{"compound": "CaNi2Al5", "space_group": "Immm", "method": "r2SCAN meta-GGA", "CIELAB lightness L*": 77, "a* (CIELAB colour)": -2, "CIELAB b*": 0.00, "C*_ab": 2}
{"compound": "Bi6Au5", "space_group": "C2/m", "method": "r²SCAN+rVV10", "CIELAB lightness L*": 88, "a* (CIELAB colour)": 1, "CIELAB b*": 1, "C*_ab": 1}